DFT results

[PET-OMat-S (machine-learned potential)] Al₂CNTa₄ (P3̄m1): lowest ω_opt(Γ) (< 0 if imaginary) = 59.87 cm^-1
[PET-OMat-S (machine-learned potential)] Ir₂Zn₃ (P3̄m1) (remark: without LO-TO splitting): ω_max(Γ) = 253 cm^-1
[DFT-PBEsol] Al₃As₃GaSb (R3m), -2.4% uniaxial strain along [1-100]: lowest ω_opt(Γ) (< 0 if imaginary) = 41.38 cm^-1
[hybrid DFT (HSE06)] PdCu3N (Pm-3m): V/N = 11.5 Å³/atom
[DFT-PBEsol] RaSeSrTe (R3m), on the lattice of BaSrSeTe: calculated Eg^dir = 2.002 eV
[DFT-PBEsol] ClSbSr₂ (R3̄m): B0 = 25 GPa
[DFT-PBEsol] cesium hexafluoroiodate(V) (R3̄), +2% biaxial strain in the (10-10) plane, other dimensions held: lowest ω_opt(Γ) (< 0 if imaginary) = 22.34 cm^-1, average high-frequency dielectric constant = 2.291, orientationally averaged refractive index in the long-wavelength limit = 1.514
[DFT (r2SCAN)] B₂HfO₆Pb (R3̄): E_form = -2.73 eV per atom
[rVV10] Mo₂ReS₃Se₂Te (Cm): E_form = -0.51 eV per atom
[DFT (LDA)] Al₄GaN₂P₃ (I4̄m2), +1.6% biaxial strain in the (001) plane: E(ε) − E(0) = 3.713 meV atom⁻¹, mean in-plane stress σ∥ (positive = tensile) = 2.444 GPa
[HSE06+D3(BJ)] Pt₂S₂Se₂SnTe₂ (Cm) (remark: doubtful: it relaxed to a cell whose proportions differ from the given one's by over 8%): DOS within ~0.4 eV of EF = 0.145 states/eV per atom, formation energy referenced to the C2/m phases of SnPt₂S₂Se₄ and SnPt₂S₂Te₄ = 13.47 meV atom⁻¹
[PET-OMat-S (machine-learned potential)] CaGeIr₂Si (I4mm), +2% biaxial strain in the (100) plane: E(ε) − E(0) = 9.383 meV atom⁻¹, mean in-plane stress σ∥ (positive = tensile) = 4.100 GPa
[DFT (LDA)] Ge₂InTe₃ (P3̄m1) (remark: without LO-TO splitting): ω_max(Γ) = 163 cm^-1
[optB88-vdW] Ba2SrWO6 (Fm-3m), on the lattice of Ba2SrSeO6: calculated Eg^dir = 2.859 eV
[PET-OMat-S (machine-learned potential)] AuPZr₂ (Amm2): B0 = 139 GPa
[vdW-DF2] BaBrLuO₆ (P312), at 6 GPa: calculated band gap Eg = 0.46 eV
[DFT-PBEsol] As₄Ga₂In₃P (Imm2): B0 = 62 GPa
[BLYP] AuGa₂Ti (P4/mmm), on the lattice of TiAuAl2: calculated band gap Eg = 0.00 eV
[PET-OMat-S (machine-learned potential)] anhydrite (calcium sulfate), -1.6% uniaxial strain along [100]: E(ε) − E(0) = 1.151 meV atom⁻¹, tension-positive uniaxial stress = -1.789 GPa
[vdW-DF-cx] F₈InPd₂ (C2/m) (remark: doubtful: it includes the strain energy of another functional's geometry): E_form = -1.69 eV per atom
[DFT (r2SCAN)] FO₂PbSc (P2₁/m): lowest ω_opt(Γ) (< 0 if imaginary) = 70.83 cm^-1, average high-frequency dielectric constant = 4.322, orientationally averaged refractive index in the long-wavelength limit = 2.079
[DFT-PBEsol] B₈LuSc₃ (P6/mmm): E_form = -0.85 eV per atom
[TM] TiNiPd2 (P4/mmm), at 6 GPa: V/N = 13.2 Å³/atom
[DFT-PBEsol] AuPt₅ (P6̄2m), on the lattice of Pt5Cu: DOS within ~0.2 eV of EF = 1.605 states/eV per atom, isotropically averaged Drude plasma energy = 6.122 eV, c-axis unscreened plasma energy = 5.526 eV, product of resistivity and electron mean free path, averaged over directions = 5.504 10⁻¹⁶ Ω m², bulk resistivity × MFP, basal plane = 5.253 10⁻¹⁶ Ω m², ρ × λ parallel to the c axis = 6.086 10⁻¹⁶ Ω m²
[DFT-PBEsol] BeCd₂S₄Zn (R3m), +1.2% uniaxial strain along [11-20]: lowest ω_opt(Γ) (< 0 if imaginary) = 33.54 cm^-1, average high-frequency dielectric constant = 6.085, orientationally averaged refractive index in the long-wavelength limit = 2.467
[DFT (LDA)] AuPd (R3̄m): DOS within ~0.4 eV of EF = 0.888 states/eV per atom
[AM05+SOC] MoS₄V (P2/m): calculated band gap Eg = 0.00 eV
[DFT-PBEsol] ordered Cd₀.₂₅Zn₀.₇₅Te (Amm2) (remark: doubtful): static εr = 11.8
[DFT (r2SCAN)] As₃BIn₃Sb (R3m): lowest ω_opt(Γ) (< 0 if imaginary) = 36.06 cm^-1
[DFT-PBEsol] AgCuLa₄Mg₆ (Fmm2): lowest ω_opt(Γ) (< 0 if imaginary) = 11.94 cm^-1
[evGW0@r2SCAN] AlNaS₂ (R3̄m): calculated band gap Eg = 4.38 eV
[hybrid DFT (HSE06)] ordered W₁.₅Mo₁.₅Al (R32): lowest ω_opt(Γ) (< 0 if imaginary) = 133.5 cm^-1